Computed values

| compound | symmetry | case | method | remark | result |
|---|---|---|---|---|---|
| GeO4Sn3 | - | 2D sheet | BLYP | doubtful | electron affinity (EA) 2.61 eV |
| Pb2Se3Sn2Te | I4/mmm | - | PET-OMat-S (machine-learned potential) | - | formation energy per atom -0.44 eV atom⁻¹ |
| FeNi | - | (001)-cut slab, ~9 Å slab cut parallel to the {110} planes of the cubic parent structure | PBE | - | magnetic moment 1.74 μ_B/atom |
| Hf2ZrS5Te | P3m1 | - | PBE+D3(BJ) | doubtful | electronic density of states near the Fermi level (within about 0.4 eV) 0.149 states/eV per atom |